First-principles data

Crystal & Symmetry & measured & Theory & Remark & Result \\
\hline
cubic K2LiAlF6 & Fm-3m & K2LiAlF6 (phase not stated): refractive index = 1.391 (at 589 nm, middle principal value) & HSE06 hybrid DFT & - & electronic contribution to the dielectric constant 1.99; optical refractive index 1.41; Δn 0.000; reflectance R (hν < E$_g$) 0.029; electronic polarizability volume 7.10 Å³ per formula unit \\
Bi$_4$V$_2$O$_{11}$ & Cm, monoclinic & Bi2VO5.5 (alloy): refractive index = 2.42 (visible range, exact wavelength not stated; sol-gel film annealed at 650 C, spectroscopic ellipsometry) & HSE06 hybrid DFT & - & electronic contribution to the dielectric constant 5.18; optical refractive index 2.28; Δn 0.057; reflectance R (hν < E$_g$) 0.152; electronic polarizability volume 33.6 Å³ per formula unit \\
Zn$_5$Se$_4$S & P3m1, trigonal & - & r2SCAN meta-GGA & - & electronic contribution to the dielectric constant 6.12; lattice contribution to the permittivity ε$_{latt}$ 3.04; optical refractive index 2.47; Δn 0.019; reflectance R (hν < E$_g$) 0.180; electronic polarizability volume 33.3 Å³ per formula unit \\
Cu$_2$VO$_3$(PO$_4$) & Cm, monoclinic & - & HSE06 hybrid DFT & - & electronic contribution to the dielectric constant 3.69; optical refractive index 1.92; Δn 0.203; reflectance R (hν < E$_g$) 0.099; electronic polarizability volume 14.9 Å³ per formula unit \\
C$_8$H$_7$O$_9$Tb & P$\bar{1}$, triclinic & - & r2SCAN and r2SCAN+rVV10 & - & electronic contribution to the dielectric constant 2.80; lattice contribution to the permittivity ε$_{latt}$ 2.59; optical refractive index 1.67; Δn 0.104; reflectance R (hν < E$_g$) 0.063; electronic polarizability volume 20.6 Å³ per formula unit \\
LaYCrN$_4$ & P2$_1$/m, monoclinic & - & r2SCAN meta-GGA & has imaginary modes & electronic contribution to the dielectric constant 6.93; optical refractive index 2.63; Δn 0.049; reflectance R (hν < E$_g$) 0.202; electronic polarizability volume 16.0 Å³ per formula unit; maximum polar-mode LO frequency ω$_{LO}$ 943 cm^-1 \\
Gd$_2$ZnTiO$_6$ & P2$_1$/c, monoclinic & - & HSE06 hybrid DFT & - & electronic contribution to the dielectric constant 4.61; optical refractive index 2.15; Δn 0.042; reflectance R (hν < E$_g$) 0.133; electronic polarizability volume 15.2 Å³ per formula unit \\
Fe$_3$O$_2$(PO$_4$)$_2$ & P2$_1$/c, monoclinic & - & r2SCAN+U and HSE06 & - & electronic contribution to the dielectric constant 4.66; lattice contribution to the permittivity ε$_{latt}$ 8.12; optical refractive index 2.16; Δn 0.206; reflectance R (hν < E$_g$) 0.135; electronic polarizability volume 22.6 Å³ per formula unit \\
HfSnS$_3$ & Pnma, orthorhombic & - & HSE06 hybrid DFT & - & electronic contribution to the dielectric constant 7.50; optical refractive index 2.74; Δn 0.226; reflectance R (hν < E$_g$) 0.216; electronic polarizability volume 19.3 Å³ per formula unit \\
Ba$_3$LaYS$_6$ & R$\bar{3}$c, rhombohedral & - & r2SCAN and r2SCAN+rVV10 & - & electronic contribution to the dielectric constant 5.18; lattice contribution to the permittivity ε$_{latt}$ 9.31; optical refractive index 2.27; Δn 0.117; reflectance R (hν < E$_g$) 0.152; electronic polarizability volume 43.3 Å³ per formula unit \\
CuScAs2O7 & C2 & - & HSE06 hybrid DFT & - & electronic contribution to the dielectric constant 3.50; optical refractive index 1.87; Δn 0.101; reflectance R (hν < E$_g$) 0.092; electronic polarizability volume 15.1 Å³ per formula unit \\
Nb$_2$RuPdSn$_2$ & I$\bar{4}$2d, tetragonal & - & r2SCAN meta-GGA & - & electronic contribution to the dielectric constant 24.0; lattice contribution to the permittivity ε$_{latt}$ 11.0; optical refractive index 4.90; Δn 0.002; reflectance R (hν < E$_g$) 0.437; electronic polarizability volume 25.1 Å³ per formula unit \\